First-principles data

With r²SCAN, we obtain for a substitutional Sb impurity at the Se site (Sb_{Se}) in cubic PdSe₂ in Pa-3, no. 205 (1 out of 16) a lattice constant a of 6.258 Å, a mean distance from the doped site to its 4 nearest neighbours of 2.632 Å and a change in volume per atom of 0.973 %. Calculations on a substitutional In impurity at the Zn site (In_{Zn}) in rhombohedral CuZn in R-3m, no. 166 (1 out of 16) with GGA-PBEsol yield a lattice constant a of 2.637 Å, a lattice constant c of 12.57 Å, a mean distance from the doped site to its 12 nearest neighbours of 2.684 Å and a change in volume per atom of 2.135 %.